Calculated properties

RhPt2Au (R-3m)
functional: DFT-r2SCAN
states at Fermi level with spin-orbit coupling: 1.07 per eV per atom

GaNiPdPt (F-43m)
functional: DFT-r2SCAN
states at Fermi level with spin-orbit coupling: 0.58 per eV per atom

Mg2Pd8Sb (C2/m)
functional: DFT-r2SCAN
states at Fermi level with spin-orbit coupling: 0.37 per eV per atom

SnTi2V (P4/mmm)
functional: DFT-r2SCAN
states at Fermi level with spin-orbit coupling: 0.48 per eV per atom